SnS2, two-dimensional crystal, two layers, turned 180°, S over a deeper S by PBE+D3(BJ) → lattice constant a 3.659 Å, mean distance to the nearest neighbour 2.580 Å, height between the outermost atoms 8.820 Å, spacing of the two layers' centres 5.856 Å
CuPt-ordered GaInSb2 by PET-OMat-S (machine-learned potential) → energy of formation -0.1 eV per atom
TiMn2Co4Sb (P4/mmm), 1 + 1 superlattice by PET-OMat-S (machine-learned potential) → shear modulus (Hill average) 83.21 GPa, Young's modulus (Hill average) 211.2 GPa, Poisson's ratio (Hill average) 0.269, longitudinal speed of sound in a polycrystal 5.660 km/s, transverse speed of sound in a polycrystal 3.182 km/s, elastic Debye temperature 448.1 K
Sn4CuAgCo2 (P2/m) by DFT (PBE) → volume 20 Å³ per atom